Computed values

## TiMn2S6 (space group C2/m)
HSE06 hybrid DFT results
magnetization M: 0.7 μB/atom

## PbZn4Te5 (space group R-3m), under 4 GPa
DFT (PBEsol) results
DOS near E_F (about ±0.2 eV): 0.279 states/eV per atom

## MgTl2HfTe4 (space group P4/nbm)
SCAN results
remark: doubtful: it includes the strain energy of another functional's geometry
E − E(I-42m ordering): 4.580 meV/atom

## TiMnTe4 (space group C2/m), under 4 GPa
rev-vdW-DF2 results
calculated energy band gap: 0.0 eV